When lithium metathiogermanate (Li2GeS3) (Imm2, #44) is calculated with PET-OMAD-S (machine-learned potential), the VRH shear modulus G is 14.46 GPa, the VRH-averaged elastic modulus E is 38.39 GPa, the VRH Poisson's ratio is 0.328, the longitudinal sound speed in the polycrystalline material is 4.697 km/s, the polycrystalline transverse sound velocity is 2.377 km/s and the Debye characteristic temperature from elastic data is 293.4 K.